We ran ωB97X-D3(BJ) on the reactant complex of the gas-phase ligand exchange Ni(acac)2 + SiH(CH3)3 → NiH(acac) + Si(CH3)3(OC(CH3)(CHC(CH3)(O))) (triplet; acac: acetylacetonate) and found that its Ni–Si distance for the extra bond between the two reactants is 3.08 Å, its Mayer bond order for the additional inter-reactant Ni-Si bond is 0.14, its Hirshfeld charge of the first reactant fragment is -0.07 e and its fragment spin population of reactant 1 is 1.96.